Computed values

formula	system	method	remark	result
F-modified Si(100) (8.5 F atoms/nm² added to the clean p(2×2) buckled-dimer surface)	recoil ejection of F from the surface, topmost F, bonded to 1 surface Si atom, initial velocity along the outward normal, 1.18 nm² supercell, T = 0 K	r2SCAN	this method missed its lab check on differences between elements' cohesive energies	rigid dissociation energy for loss of neutral F (no atoms relaxed) 5.74 eV
α-quartz SiO2(0001) with 9.7 geminal silanols per nm²	recoil ejection of O from the surface, O recoil perpendicular to and away from the surface, site 1.51 Å below the outermost atom, 2 O–Si surface bonds, cell area 1.44 nm², 0 K	RPBE on r2SCAN geometries	not checked against measurements	rigid dissociation energy for loss of neutral O (no atoms relaxed) 8.79 eV